Calculated properties

Calculations on the initial uptake of tricarbonyl(cycloheptatriene)molybdenum after the inhibitor butylphosphonic acid (100 Pa; a full layer wherever it stays) on adsorbate-free TiN(100) paired with non-crystalline Al2O3 bearing 7.2 OH per square nanometre (precursor at 10 Pa) with transition-state theory on r2SCAN+rVV10 (no better than guessing on published processes) (remark: this method missed its lab check on sticking probabilities; first steps on ideal surfaces, not a film's selectivity; one patch of a glass that a learned potential made; the slab has a lower form; this approach missed its lab check on selectivity; uptake on TiN(100) is rough) yield a lg of the uptake rate on TiN(100) relative to that on Al2O3, at 150 °C of -75.3.